Task: estimate the LAK on r2SCAN geometries result for an O atom (bonded to 1 In, 1 Ga and 1 Zn; 2.92 Å from the defect) at an O vacancy holding one H (charge -1; as H on metal; the missing O was bonded to 2 In and 1 Zn; nearest metals In at 1.9 Å, Zn at 2.2 Å, In at 2.2 Å, Ga at 3.3 Å and Ga at 3.6 Å) in amorphous InGaZnO4 (remark: such values missed their lab check; a learned potential made the glass; it may ionize in a larger cell; metals trap two of the electrons, and in HSE06 such forms are almost never as stable as charge +1; includes a lasting rearrangement of the glass).
Answer: quadrupole coupling C_Q of ¹⁷O 5.07 MHz